Measurements on unstrained NaNbO3 (lueshite, Pbcm) find a density of 4.575 g/cm³ (X-ray density). Measurements on unstrained NaNbO3 (phase II, tetragonal, P4/mbm) find a = 5.564, c = 3.943 Å (873 K). Within PBE, tetragonal NaNbO3 (P4/mbm) (+1% biaxial strain in the (110) plane) is found to have an a of 5.560 Å, a c lattice constant of 4.022 Å, a density ρ of 4.377 g/cm3, a mean nearest-neighbour distance of 2.114 Å, a shortest center-to-vertex distance in the Na coordination polyhedron of 2.577 Å and a maximum first-shell bond length around sodium of 3.078 Å.
Within SevenNet-l3i5 (machine-learned potential), CoPdGe2 (P21) (remark: without LO-TO splitting) is found to have a maximum zone-center phonon frequency (no LO-TO splitting) of 257 cm-1.
WMoSe2Te2 (P-6m2) (+2.4% biaxial strain in the (0001) plane, other dimensions held) was studied in PBE+D3(BJ), where its mean nearest-neighbour distance equals 2.640 Å, its shortest center-to-vertex distance in the Se coordination polyhedron equals 2.573 Å and its maximum first-shell bond length around selenium equals 2.573 Å.
Within PBE, ScIn2AlO6 (P-6m2) (at the lattice parameters of ScGa2AlO6) (remark: doubtful) is found to have a hole effective mass (harmonic mean over directions) of 2.494 mₑ.
Within PET-MAD-S 1.6 (machine-learned potential), Co2GaAl (P4/mmm) (+1.6% (100) biaxial strain) is found to have a lowest zone-center optical phonon frequency (negative if imaginary) of 187.5 cm-1.
A sheet of ScBiSb2Te6 (+1.5% biaxial strain in its plane) was studied in LDA (remark: doubtful), where its conduction band minimum below the vacuum level equals 4.4 eV.
Within PBEsol, Al5InN6 (P4/mmm) is found to have a calculated electronic band gap of 2.3 eV.
Within LDA, Cu3Au-type PdCu3 (remark: without LO-TO splitting) is found to have a maximum zone-center phonon frequency (no LO-TO splitting) of 265 cm-1.